Simulation summary

HSEsol gives the (100) facet of tetragonal ytterbium ruthenium silicide (YbRu2Si2) (I4/mmm) (8.3 Å thick) an average DOS within approximately ±0.2 eV of the Fermi level of 0.315 states/eV per atom. DFT (PBEsol) predicts that the (100) facet of tetragonal cadmium tin telluride (CdSn4Te5) (I4/m) (19.7 Å thick) has an average distance from each atom to its closest neighbor of 2.994 angstrom, a film thickness (nucleus to nucleus) of 18.71 angstrom and a shortest nearest-neighbor distance of 2.875 angstrom. DD-RSH-CAM gives Fe substituting for Zr in c-Zr3N4 (I-43d) (1 in 12) (remark: doubtful: the moment doesn't fit the electron count, so bands are partly filled on this k-mesh) a theoretical largest energy gap near the Fermi level of 1.065 eV, a theoretical HOMO-LUMO energy gap ΔEHL of 0.000 eV, a total spin magnetic moment of the cell of 4.75 μB and a largest atomic spin magnetic moment of 4.130 μB. Measurements on undoped Zr3N4 (cubic (c-Zr3N4), I-43d) find a band gap of 1.6 eV. PBEsol+DMFT predicts that cubic calcium ruthenium aluminum oxide (Ca2RuAlO6) (Fm-3m) (remark: not the ground state) has a maximum PM-phase persistent d-shell moment of 2.238 μB and a largest instantaneous d-shell moment m_inst of 2.572 μB. r2SCAN meta-GGA predicts that a neutral H vacancy (next to 1 P) in K2H6CoP2O8 (C2/m) (38-atom cell) has a largest atomic spin magnetic moment of 2.671 μB. DFT (PBEsol) gives Sb substituting for Mg in MgCoF5 (C2/c) (1 in 8) (remark: not the ground state) a substitution energy of 2.97 eV. r2SCAN meta-GGA predicts that the (101) facet of tetragonal La3Ag2Zn intermetallic (P4/mmm) (10.6 Å thick) has a work function Φ of 2.95 eV. optPBE-vdW predicts that a tellurium-for-selenium substitution (TeSe) in tetragonal palladium mercury selenide (Pd5HgSe) (P4/mmm) (1 out of 4) (remark: doubtful: it includes the strain energy of another functional's geometry) has a substitution energy of -0.22 eV. DFT (PBEsol) predicts that monoclinic tungsten gallium selenide (WGaSe4) (C2/m) has a Debye temperature (elastic) of 233.5 K. DFT (PBEsol) gives a PbFCl-type NdSeF(100) slab (8.0 Å thick) an IP of 5.05 eV. DFT (PBEsol) gives a neutral Cu interstitial in AmOBr (P4/nmm) (24-atom cell) (remark: doubtful) an average DOS within approximately ±0.4 eV of the Fermi level of 1.325 states/eV per atom and a spin polarization near EF of 100 %. DFT-LDA predicts that a (110) film of Zr2TiCu (about 11 Å thick, with Au for the outermost Cu) has a work function Φ of 4.21 eV. MACE-MPA-0 (machine-learned potential) gives Sn substituting for Tl in KTlTe2 (I4/mcm) (1 in 8) a substitution energy of -0.39 eV. r2SCAN meta-GGA predicts that a tetragonal GaGe2Bi(110) slab (I-42d) (10.6 Å thick) has an average DOS within approximately ±0.2 eV of the Fermi level of 0.162 states/eV per atom. r2SCAN meta-GGA gives BaMgY2O5 (Immm) a theoretical minimum direct energy gap of 3.478 eV. HSE06 hybrid DFT gives trigonal strontium nickel fluoride (Sr2NiF6) (P-3m1) a V/N of 12.8 A^3/atom. r2SCAN meta-GGA gives a neutral silicon monovacancy (VSi) (site 1 of 3) in orthorhombic niobium titanium silicide (NbTi5Si6) (Immm) (24-atom host supercell) an average DOS within approximately ±0.4 eV of the Fermi level of 0.623 states/eV per atom. r2SCAN meta-GGA gives a neutral Ge vacancy in Cs2GeBr6 (Fm-3m) (36-atom cell) an average outward breathing displacement of the defect's nearest neighbours of -0.019 angstrom and a maximum host-atom displacement of 2.642 angstrom. HSE06 hybrid DFT gives the (001) facet of monoclinic V4W5 intermetallic (C2/m) (19.5 Å thick) (remark: doubtful: it includes the strain energy of another functional's geometry) a surface energy σ of 3.85 J m⁻². HSE06 hybrid DFT predicts that neutral hydrogen at an interstitial site (H(i)) in trigonal Hf5ZrC3N3 (P3m1) (36 atoms per supercell, pure elements as reference) (remark: doubtful: it includes the strain energy of another functional's geometry) has a defect formation enthalpy ΔHf of 1.31 eV. PET-OMAD-S (machine-learned potential) gives monoclinic Hf2PtAu intermetallic (P2_1/m) a V/N of 18.8 A^3/atom. HSE06 hybrid DFT gives monoclinic Ti4InGa intermetallic (C2/m) an average DOS within approximately ±0.2 eV of the Fermi level of 0.447 states/eV per atom. DFT (PBEsol) gives the (110) facet of tetragonal Hf5Ru4Ni intermetallic (P4/mmm) (9.0 Å thick) an average DOS within approximately ±0.2 eV of the Fermi level of 0.731 states/eV per atom. r2SCAN meta-GGA gives the (100) facet of orthorhombic Sr2Au2Al intermetallic (Fdd2) (10.8 Å thick) an average DOS within approximately ±0.2 eV of the Fermi level of 0.451 states/eV per atom. r2SCAN meta-GGA gives CsCl-type CaPd an E_f of -0.67 eV atom⁻¹. HSE06 hybrid DFT gives the (001) facet of orthorhombic ScPdGa intermetallic (Pnma) (11.2 Å thick) a work function Φ of 4.42 eV. r2SCAN meta-GGA predicts that the (101) facet of tetragonal TiTa2Ru5Al2 intermetallic (P4/mmm) (12.1 Å thick) has an average distance from each atom to its closest neighbor of 2.557 angstrom, a film thickness (nucleus to nucleus) of 11.13 angstrom and a shortest nearest-neighbor distance of 2.434 angstrom. DFT (PBEsol) predicts that the (110) facet of tetragonal Fe2CoPtNi2 intermetallic (P4mm) (5.5 Å thick) has a work function Φ of 5.00 eV. DFT-LDA gives the (001) facet of orthorhombic iridium silicide (Ir2Si) (Pnma) (15.3 Å thick) (remark: doubtful: it includes the strain energy of another functional's geometry) a surface energy σ of 2.47 J m⁻². r2SCAN meta-GGA gives a tetragonal SrH4N2(001) slab (I4_1/amd) (5.5 Å thick) a theoretical minimum direct energy gap of 2.708 eV. DFT-LDA predicts that tetragonal NiAl5 intermetallic (I4/mcm) has an average DOS within approximately ±0.4 eV of the Fermi level of 0.285 states/eV per atom. HSE06 hybrid DFT predicts that monoclinic lithium actinium arsenide (Li3AcAs2) (C2/m) has a B0 of 51 GPa.